Relaxed structures from a DFT study of a Si vacancy near the interface of Si3N4 on Si(001)

They can include metastable forms and reference structures, such as a clean host or a free molecule. Learned potentials proposed many of the starting structures, and made any amorphous part.

A periodic cell (H18N72Si162, charge -1, net moment 1 μB), relaxed in HSE06:
252
Lattice="11.5491 0 0 0 11.5491 0 0.5542 0.4135 28.1478" pbc="T T T"
N 11.434 5.058 0.122
N 11.021 9.067 0.149
H 7.467 7.048 0.23
N 6.952 11.128 0.169
Si 9.691 0.655 0.361
N 4.257 0.274 0.503
N 4.016 3.964 0.497
H 0.258 5.932 0.458
Si 8.388 10.169 0.491
Si 9.93 4.559 0.906
Si 2.478 3.417 1.145
Si 5.612 3.878 1.235
Si 2.664 11.487 1.177
Si 2.823 7.561 1.31
Si 5.751 11.531 1.34
Si 5.176 7.707 1.458
Si 10.371 8.655 1.791
N 8.774 9.415 2.022
Si 9.871 2.311 2.17
Si 2.152 5.546 2.396
Si 9.957 6.306 2.494
Si 2.316 9.539 2.482
Si 5.973 1.97 2.583
Si 5.945 5.801 2.559
Si 2.296 1.727 2.676
Si 5.743 9.622 2.667
Si 7.879 9.616 3.545
Si 0.245 9.55 3.587
Si 0.172 1.974 3.689
Si 8.031 2.084 3.71
Si 0.279 5.833 3.815
Si 7.976 5.946 3.776
Si 4.014 5.704 3.899
Si 4.148 1.898 4.054
Si 3.971 9.654 4.101
Si 0.151 11.538 5.01
Si 7.986 11.599 4.986
Si 0.222 3.879 5.126
Si 7.977 3.979 5.118
Si 7.95 7.835 5.13
Si 0.306 7.763 5.151
Si 4.078 3.862 5.32
Si 4.039 7.652 5.271
Si 4.065 11.573 5.41
Si 6.069 3.944 6.549
Si 9.866 3.945 6.516
Si 6.029 7.782 6.529
Si 9.887 7.785 6.49
Si 6.108 11.59 6.542
Si 9.835 11.586 6.477
Si 2.098 3.903 6.571
Si 2.133 7.758 6.613
Si 2.027 11.601 6.554
Si 2.074 1.991 7.924
Si 6.049 2.007 7.893
Si 9.841 2.006 7.852
Si 2.106 5.833 7.939
Si 6.03 5.871 7.911
Si 9.858 5.875 7.892
Si 2.111 9.689 7.944
Si 6.023 9.679 7.924
Si 9.846 9.681 7.902
Si 4.062 2.026 9.222
Si 4.066 5.881 9.25
Si 7.949 2.045 9.274
Si 11.718 2.044 9.295
Si 0.201 5.875 9.305
Si 7.935 5.881 9.282
Si 0.201 9.68 9.316
Si 4.067 9.709 9.268
Si 7.926 9.668 9.305
Si 4.045 3.973 10.617
Si 11.741 11.649 10.611
Si 4.056 11.654 10.582
Si 7.921 11.653 10.59
Si 7.915 3.985 10.669
Si 11.745 3.982 10.684
Si 4.045 7.779 10.665
Si 7.902 7.755 10.715
Si 11.753 7.76 10.722
Si 2.131 11.696 11.941
Si 5.98 11.709 11.919
Si 2.145 4.018 12.044
Si 5.944 4.019 12.009
Si 9.824 11.616 11.961
Si 9.829 4.016 12.055
Si 9.822 7.741 12.092
Si 2.145 7.785 12.096
Si 5.942 7.778 12.079
Si 9.83 2.016 13.252
Si 2.163 2.058 13.331
Si 5.903 2.076 13.302
Si 2.089 9.806 13.325
Si 5.992 9.814 13.282
Si 9.809 9.711 13.359
Si 5.899 5.863 13.535
Si 2.157 5.881 13.568
Si 9.821 5.873 13.569
Si 7.875 1.997 14.518
Si 11.746 2.002 14.589
Si 4.056 9.984 14.579
Si 7.874 9.703 14.692
Si 11.72 9.752 14.719
Si 4.035 2.165 14.78
Si 7.827 5.822 14.908
Si 11.778 5.899 14.973
Si 4.034 5.896 15.097
Si 7.862 11.705 15.919
Si 4.108 8.196 15.998
Si 11.649 11.711 16.023
Si 4.009 0.259 16.127
Si 7.872 3.722 16.068
Si 11.721 3.773 16.098
Si 7.774 7.838 16.171
Si 11.839 7.959 16.258
Si 3.991 3.796 16.559
H 9.62 9.784 17.117
Si 9.689 0.67 17.287
Si 9.795 3.149 17.294
Si 9.744 8.299 17.341
Si 2.342 8.69 17.427
Si 6.034 11.712 17.377
Si 1.986 11.792 17.422
Si 5.896 8.528 17.488
Si 6.165 3.234 17.637
Si 1.803 3.323 17.752
N 6.089 10.143 18.162
N 2.096 10.257 18.287
N 6.272 1.572 18.434
N 1.626 1.654 18.489
N 2.748 7.479 18.602
N 5.627 7.429 18.805
N 9.795 4.017 18.867
N 6.631 4.373 18.921
N 1.331 4.552 18.948
H 6.349 6.721 18.89
H 11.581 7.243 18.932
H 6.804 10.108 18.896
N 3.995 5.155 19.45
Si 9.932 11.164 19.416
Si 4.147 6.887 19.478
N 11.132 9.897 19.453
Si 1.341 7.38 19.602
Si 8.209 4.114 19.664
Si 9.821 8.73 19.66
Si 11.319 4.276 19.768
Si 1.237 10.168 19.834
Si 0.781 1.394 20.064
N 8.759 10.095 20.149
N 10.671 0.898 20.202
Si 6.378 1.734 20.196
Si 5.349 4.344 20.177
Si 2.456 4.929 20.288
H 10.06 1.656 20.489
N 5.051 2.744 20.649
N 7.773 2.679 20.598
N 1.621 8.763 20.621
N 0.509 2.958 20.662
N 1.577 11.561 20.831
N 1.715 6.355 20.861
H 3.938 10.283 20.896
N 9.293 7.791 21.032
H 6.133 8.733 21.02
N 8.385 5.1 21.08
N 10.935 5.099 21.275
N 4.108 7.203 21.253
N 5.934 0.61 21.464
H 6.532 5.787 21.624
Si 2.525 7.739 21.632
Si 8.343 9.244 21.64
N 5.764 5.132 21.654
Si 9.588 6.188 21.745
N 6.611 9.284 21.729
N 3.086 4.407 21.831
N 3.956 10.43 21.904
Si 11.242 3.525 22.047
Si 8.285 3.632 21.971
Si 4.832 1.845 22.116
Si 4.281 5.724 22.248
N 9.771 2.789 22.283
Si 5.67 10.628 22.281
Si 2.623 11.497 22.277
N 3.13 1.609 22.368
H 11.544 8.893 22.781
H 11.049 11.483 22.822
Si 2.48 3.148 22.854
N 0.807 3.11 23.228
N 11.243 8.025 23.21
N 2.34 8.079 23.228
N 8.929 9.565 23.266
N 9.288 6.428 23.495
N 8.191 0.981 23.748
N 5.415 2.126 23.749
N 8.01 3.811 23.675
Si 9.115 2.417 23.81
N 2.051 10.856 23.846
N 10.868 11.502 23.821
N 4.226 5.96 23.954
Si 9.744 8.132 23.988
N 6.002 10.91 23.967
Si 1.036 7.455 24.087
N 1.303 5.81 24.23
Si 9.184 11.119 24.153
H 4.389 7.981 24.301
Si 6.559 0.96 24.35
N 3.054 3.565 24.39
Si 2.625 9.278 24.41
Si 8.423 5.268 24.546
H 0.574 5.279 24.713
N 4.274 8.896 24.726
Si 2.818 5.234 24.787
Si 0.746 11.553 24.817
N 10.279 2.523 24.948
Si 11.951 2.799 24.854
N 7.075 6.235 24.934
Si 4.455 2.839 25.047
Si 5.514 5.652 25.065
Si 5.625 9.79 25.258
N 1.26 1.505 25.535
N 1.325 8.492 25.461
N 9.979 8.566 25.717
N 5.216 4.155 25.822
N 8.722 11.02 25.809
N 11.826 4.005 26.019
N 6.99 8.87 25.954
N 6.553 1.216 26.095
N 9.07 4.729 26.089
N 11.836 10.764 26.227
N 3.911 1.749 26.261
Si 10.114 3.362 26.447
Si 6.802 7.22 26.379
Si 11.552 9.108 26.413
N 2.803 5.344 26.523
Si 8.603 9.438 26.496
N 4.883 10.637 26.517
N 5.242 6.548 26.601
Si 8.061 0.762 26.822
Si 5.068 0.7 26.926
Si 2.313 1.743 26.912
Si 4.443 5.105 27.1
H 4.366 10.042 27.147
Si 1.377 4.558 27.167
N 9.285 1.911 27.276
H 7.09 3.558 27.391
N 8.048 6.924 27.522
Si 8.591 5.288 27.66
N 2.072 3.178 27.943
H 10.562 3.632 27.913
Si 12.048 11.218 27.858
H 2.934 8.11 28.043
N 2.12 11.902 27.978
N 7.272 4.268 28.09
